At the B3LYP-D4/C-PCM level, the first intermediate in the aqueous cleavage of the In-P bond of In(OH)2(H2O)-PH2 (a cluster model of InP) by acetic acid (3 further explicit waters, etchant at 1 mol/L, a path on which the metal first binds the new group; at this point: with the bond whole and a new group other than water on the metal) shows an internuclear distance of the scissile In–P bond to the leaving group of 2.499 Å.
At the B3LYP-D4/C-PCM level, the third transition state in the aqueous cleavage of the In-P bond of In(OH)2(H2O)-PH2 (a cluster model of InP) by acetic acid (3 further explicit waters, etchant at 1 mol/L, a path on which the metal first binds the new group; at this point: In-O breaks) shows an internuclear distance of the scissile In–P bond to the leaving group of 2.696 Å and a modulus of the imaginary frequency ωi of 30 1/cm.
At the B3LYP-D4/C-PCM level, the third transition state for In–P bond cleavage in InCl₂(H₂O)-PH₂ (InP cluster model) by H₃PO₄ in water (3 further explicit waters, etchant at 1 mol/L, a path on which the metal first binds the new group; at this point: In-P breaks) shows an internuclear distance of the scissile In–P bond to the leaving group of 3.782 Å and a modulus of the imaginary frequency ωi of 49 1/cm.
According to B3LYP-D4/C-PCM, the intermediate that forms as the OH⁻ ion splits the In–P bond of an aqueous InCl₂(H₂O)-PH₂ cluster used to model InP (3 further explicit waters, etchant at 1 mol/L, hydrolysis; at this point: with the bond whole and no new group other than water on the metal) has an internuclear distance of the scissile In–P bond to the leaving group of 2.815 Å.